Crystal, Case, Theory, Remark, Reactive adsorption energy from the gas (negative if exothermic) [eV]
"SO2 on Si(100)-(2×1) where every dimer carries one OH on one atom and one H on the other, the OH always on the same side of the row", "coverage 0.85 per nm², reacted: 2 of its O on 1 Si, inserted into a surface bond, and in the surface 1 Si-Si bond opened", rev-vdW-DF2//r2SCAN+rVV10, not checked against measurements; other products may be lower, -1.57
atomic O adsorbed on α-quartz SiO2(10-10) with 7.6 vicinal silanols per nm², "coverage 0.76 per nm², reacted: O2H (with OH from the surface, on Si)", HSE06-D3//r2SCAN+rVV10, the same calculation in r2SCAN+rVV10 missed its lab check; other products may be lower, -1.42